Computed values

- Ru₂Co₃Ni₃ in P4mm: SevenNet-0 (machine-learned potential) (remark: without LO-TO splitting) highest optical phonon frequency at Γ 249 cm-1